Task: estimate the r2SCAN result for substitutional Ga on the Au site in cubic BaAu$_4$Bi (space group F$\bar{4}$3m, no. 216) (site fraction 1/16).
Answer: substitution energy 0.0 eV

Task: estimate the r2SCAN result for monoclinic Y$_2$Au$_2$ZnHg$_2$ (space group Cm, no. 8).
Answer: average distance from Zn to its 5 nearest neighbors 2.690 Å and average distance from Hg to its 5 nearest neighbors 2.894 Å